Computed values

Task: estimate the HSE result for Pt_Si–Se_Si in Si-I (charge 0, spin 1, about C3v symmetry, nucleus: Si with 4 Si at 2.36 Å, 5.94 Å from the atom with the most spin, mean of 6 alike) (remark: the ground state is unsure; sensitive to the k-mesh; rough, as it's sensitive to the k-mesh; the isotropic part lacks core polarization).
Answer: isotropic ²⁹Si hyperfine coupling a -18.8 MHz and axial ²⁹Si hyperfine coupling b (A∥ = a + 2b) -2.18 MHz

Q: What does DD-PBE0 on HSE06 geometries give for C_Si–F_C in 4H-SiC (space group P63mc, No. 186) (4H polytype, charge 0, spin 1/2, on the hexagonal site of Si and the quasi-cubic site of C, about Cs symmetry, nucleus: Si with 4 C at 1.88 to 1.91 Å, 2.8 Å from the atom with the most spin, mean of 2 alike) (remark: the isotropic part lacks core polarization)?
A: The isotropic ²⁹Si hyperfine coupling a is -22.2 MHz and the axial ²⁹Si hyperfine coupling b (A∥ = a + 2b) is -1.85 MHz.

Task: estimate the r2SCAN on HSE06 geometries result for C_Si–Ti_Si in β-Si3N4 (space group P63/m, No. 176) (charge -3, spin 1/2, about C1 symmetry, nucleus: Si with 4 N at 1.67 to 1.76 Å, 3.32 Å from the atom with the most spin) (remark: the isotropic part lacks core polarization).
Answer: isotropic ²⁹Si hyperfine coupling a -28.4 MHz and axial ²⁹Si hyperfine coupling b (A∥ = a + 2b) -1.49 MHz

Task: estimate the PBEsol on HSE06 geometries result for F on O's site next to Y on Hf's site in HfSiO4 (space group I41/amd) (charge -1, spin 1/2, about Cs symmetry, nucleus: Si with 3 O at 1.63 to 1.64 Å and 1 F at 1.95 Å, with the most spin) (remark: this charge is never the stable one; the isotropic part lacks core polarization).
Answer: isotropic ²⁹Si hyperfine coupling a -603 MHz and axial ²⁹Si hyperfine coupling b (A∥ = a + 2b) -34.9 MHz